Ru/W(100) (bcc) with one Ru adatom per cell, slab supercell with a 161 Å² surface area per side by r2SCAN (remark: not checked against measurements; the bare face reconstructs in this cell) → k∥-conserving fraction of electron reflection 0.69, interband reflection probability of electrons 0.37
O/Ir(100) (fcc Ir) at 4.2 O atoms/nm² after random deposition and annealing, averaged over 2 configurations, surface cell area 118 Å² by r2SCAN (remark: not checked against measurements) → k∥-conserving fraction of electron reflection 0.43, interband reflection probability of electrons 0.38
hcp Ru(11-20) with 7.5 O atoms per nm², deposited at random and annealed, mean of 2 samples, 80 Å² surface cell by r2SCAN (remark: not checked against measurements) → k∥-conserving fraction of electron reflection 0.46, interband reflection probability of electrons 0.55
fcc Cu(111) with one surface Cu vacancy per cell, slab supercell with a 89 Å² surface area per side by r2SCAN (remark: not checked against measurements) → k∥-conserving fraction of electron reflection 0.81, interband reflection probability of electrons 0.00
IrAl(110) surface, CsCl prototype, beneath a thin SiOCH film quenched from the melt, overlayer of 54 atoms/nm², configurational average (n = 2), 101 Å² surface supercell by r2SCAN (remark: not checked against measurements; a learned potential made the layer; a wider cell would probably scatter more) → k∥-conserving fraction of electron reflection 0.83, interband reflection probability of electrons 0.07
CsCl-type RhAl(110) with one adsorbed Al atom per cell, 100 Å² surface cell by r2SCAN (remark: not checked against measurements; a wider cell would probably scatter more) → k∥-conserving fraction of electron reflection 0.90, interband reflection probability of electrons 0.09
CsCl-type RuAl(110) with one Ti adatom per surface cell, slab supercell with a 101 Å² surface area per side by r2SCAN (remark: not checked against measurements) → k∥-conserving fraction of electron reflection 0.67, interband reflection probability of electrons 0.32
C-covered bcc Mo(211) (8.2 C/nm², random deposition followed by annealing), averaged over 2 configurations, surface cell area 146 Å² by r2SCAN (remark: not checked against measurements) → k∥-conserving fraction of electron reflection 0.30, interband reflection probability of electrons 0.43
Al-terminated θ-CuAl2(110) roughened by a compact island of about half a monolayer of its own atoms, cut with its top layer 1.35 Å above the next (Al) layer, termination variant 1, 163 Å² surface cell by r2SCAN (remark: not checked against measurements) → k∥-conserving fraction of electron reflection 0.35, interband reflection probability of electrons 0.44
C/Al3Zr(111) (L1_2, 1 adatom/cell), slab supercell with a 116 Å² surface area per side by r2SCAN (remark: not checked against measurements; a wider cell would probably scatter more) → k∥-conserving fraction of electron reflection 0.66, interband reflection probability of electrons 0.21
thin melt-quenched SiO2 film on fcc Rh(111), overlayer of 39 atoms/nm², configurational average (n = 2), 100 Å² surface supercell by r2SCAN (remark: not checked against measurements; a learned potential made the layer) → k∥-conserving fraction of electron reflection 0.39, interband reflection probability of electrons 0.47
CsCl-type OsAl(110) with one Cl adatom per surface cell, slab supercell with a 102 Å² surface area per side by r2SCAN (remark: not checked against measurements; the bare face reconstructs in this cell) → k∥-conserving fraction of electron reflection 0.63, interband reflection probability of electrons 0.40
fcc Ir(100) under a thin melt-quenched IrO2 layer, layer of 43 atoms per nm², mean of 2 samples, 118 Å² surface cell by r2SCAN (remark: not checked against measurements; a learned potential made the layer) → k∥-conserving fraction of electron reflection 0.20, interband reflection probability of electrons 0.49
Pd/Si-terminated Fe2P-type Pd2Si(0001) with one adsorbed O atom per cell, cut with its top layer 1.75 Å above the next (Pd/Si) layer, termination variant 1, 145 Å² surface cell by r2SCAN (remark: not checked against measurements) → k∥-conserving fraction of electron reflection 0.80, interband reflection probability of electrons 0.20
fcc Rh(111) with one adsorbed Al atom per cell, 100 Å² surface cell by r2SCAN (remark: not checked against measurements) → k∥-conserving fraction of electron reflection 0.71, interband reflection probability of electrons 0.37
Al-terminated θ-CuAl2(110) under a thin melt-quenched Al2O3 layer, layer of 49 atoms per nm², mean of 2 samples, cut with its top layer 1.35 Å above the next (Al) layer, termination variant 1, 163 Å² surface cell by r2SCAN (remark: not checked against measurements; a learned potential made the layer) → k∥-conserving fraction of electron reflection 0.37, interband reflection probability of electrons 0.45
fluorite AuAl2(110) with a flat, clean surface, slab supercell with a 153 Å² surface area per side by r2SCAN (remark: not checked against measurements; the bare face reconstructs in this cell) → k∥-conserving fraction of electron reflection 0.93, interband reflection probability of electrons 0.15
fluorite-type CoSi2(111) (Si termination) annealed after random deposition of 8.2 hydrogen atoms per nm², slab cut with its surface layer 0.77 Å above the adjacent (Co) layer, cell cross section 147 Å², mean of 2 samples by r2SCAN (remark: not checked against measurements) → k∥-conserving fraction of electron reflection 0.61, interband reflection probability of electrons 0.54
Al-terminated CsCl-type NiAl(100) roughened by 0.75 monolayer of its own atoms on random lattice sites, averaged over 2 configurations, surface cell area 131 Å² by r2SCAN (remark: not checked against measurements) → k∥-conserving fraction of electron reflection 0.26, interband reflection probability of electrons 0.16
fcc Al(100) with a single Cl adatom per supercell, slab supercell with a 128 Å² surface area per side by r2SCAN (remark: not checked against measurements) → k∥-conserving fraction of electron reflection 0.91, interband reflection probability of electrons 0.01
NiSi(010) (MnP structure) capped with a thin layer of melt-quenched Ru, overlayer of 30 atoms/nm², configurational average (n = 2), 114 Å² surface supercell by r2SCAN (remark: not checked against measurements; a learned potential made the layer; so thin a layer can crystallize, which makes the result depend on the cell) → k∥-conserving fraction of electron reflection 0.39, interband reflection probability of electrons 0.60
MnP-type PdSi(010) with one adsorbed F atom per cell, 137 Å² surface cell by r2SCAN (remark: not checked against measurements) → k∥-conserving fraction of electron reflection 0.75, interband reflection probability of electrons 0.42
fcc Ir(111) under a graphene monolayer, slab supercell with a 102 Å² surface area per side by r2SCAN (remark: not checked against measurements) → k∥-conserving fraction of electron reflection 0.99, interband reflection probability of electrons 0.38
fcc Rh(110) under a thin melt-quenched Al2O3 layer, layer of 49 atoms per nm², mean of 2 samples, 123 Å² surface cell by r2SCAN (remark: not checked against measurements; a learned potential made the layer) → k∥-conserving fraction of electron reflection 0.61, interband reflection probability of electrons 0.37